- amorphous In-Ga-Zn oxide (In:Ga:Zn = 2:1:1), O atom (bonded to 3 In; 3.68 Å from the defect) at an O vacancy holding two H (charge +2; as one H on metal and a hydroxyl; the missing O was bonded to 3 In and 1 Zn; nearest metals Zn at 1.8 Å, In at 2.1 Å, In at 2.4 Å, In at 2.4 Å and Ga at 3.8 Å): r2SCAN (remark: not checked against measurements; a learned potential made the glass; without the cell's charged background, about 0.2 eV higher per unit of positive charge; with the core hole its sign may differ) initial-state O 1s binding energy relative to the average for oxygen in the defect-free film -0.07 eV, initial-state O 1s core-level binding energy shift relative to the same atom in the defect-free structure 0.26 eV
- amorphous oxide of In and Ga in the atomic ratio 1:5, O atom (bonded to 3 Ga; 3.46 Å from the defect) at an O vacancy (charge +2; the missing O was bonded to 3 Ga; nearest metals Ga at 2.0 Å, Ga at 2.2 Å, Ga at 2.3 Å, Ga at 3.2 Å and Ga at 3.9 Å): r2SCAN (remark: not checked against measurements; a learned potential made the glass; without the cell's charged background, about 0.2 eV higher per unit of positive charge; with the core hole its sign may differ) initial-state O 1s binding energy relative to the average for oxygen in the defect-free film -0.26 eV, initial-state O 1s core-level binding energy shift relative to the same atom in the defect-free structure 0.10 eV